We ran DFT (PBEsol) on ScZnAu$_4$ (#65) and found that its formation energy is -0.48 eV/atom. We ran rVV10 on InBrI$_2$ (#2) and found that its formation energy is -0.89 eV/atom. We ran r2SCAN meta-GGA on BaMg2P2 (P-3m1) and found that its formation energy is -1.13 eV/atom. When Ba$_5$Se$_4$Te (#71) is calculated with r2SCAN meta-GGA, the formation energy is -2.32 eV/atom. When CsKGe2F6 (Pm) is calculated with DFT (PBEsol), the formation energy is -2.47 eV/atom. When Sc$_2$MgS$_4$ (#160) is calculated with SevenNet-l3i5 (machine-learned potential), the formation energy is -1.65 eV/atom. When TaMoB$_2$ (#38) is calculated with r2SCAN meta-GGA, the formation energy is -0.71 eV/atom. We ran r2SCAN meta-GGA on AgAuNi$_{10}$ (#12) (remark: doubtful) and found that its formation energy is 0.13 eV/atom. When SrNiSn$_2$Si (#107) is calculated with r2SCAN meta-GGA, the formation energy is -0.41 eV/atom. When In$_3$Al$_2$AsN$_2$P$_2$ (#8) is calculated with r²SCAN+D3(BJ)-ATM, the formation energy is -0.40 eV/atom. We ran MACE-MPA-0 (machine-learned potential) on In$_2$B$_5$N$_4$As$_3$ (#8) and found that its formation energy is -0.07 eV/atom. We ran DFT-LDA on Sr$_4$Te$_2$Br$_3$Cl (#8) (remark: doubtful: it includes the strain energy of another functional's geometry) and found that its formation energy is -2.19 eV/atom. When Sr2ZnGa3Al4 (P-4m2) is calculated with vdW-DF3-opt1, the formation energy is -0.39 eV/atom. When AuGeP (#160) is calculated with DFT (PBEsol), the formation energy is -0.06 eV/atom. We ran PET-OMat-S (machine-learned potential) on Zr$_4$W (#87) and found that its formation energy is 0.07 eV/atom. When IrRh5Ni3 (P31m) is calculated with DFT (PBEsol), the formation energy is 0.04 eV/atom. We ran SevenNet-l3i5 (machine-learned potential) on YAl$_3$Si$_2$O$_{10}$ (#34) and found that its formation energy is -2.93 eV/atom. When ZnHg$_3$S$_2$Se$_2$ (#5) is calculated with r2SCAN meta-GGA, the formation energy is -0.40 eV/atom. We ran r²SCAN+D3(BJ) on Ga$_4$Se$_3$S$_2$ (#12) and found that its formation energy is -0.56 eV/atom. We ran DFT (PBEsol) on defect chalcopyrite CdAl$_2$Se$_4$ and found that its formation energy is -0.78 eV/atom. We ran HSE06 hybrid DFT on In2AlGaTe3Se (Cm) and found that its formation energy is -0.47 eV/atom. We ran HSE06 hybrid DFT on ZrTaSn$_2$S$_8$ (#12) and found that its formation energy is -0.87 eV/atom. When WAlS$_4$ (#12) is calculated with SevenNet-0 (machine-learned potential), the formation energy is -0.67 eV/atom. We ran PET-MAD-S 1.6 (machine-learned potential) on Hf$_2$ZrRh (#123) and found that its formation energy is -0.47 eV/atom.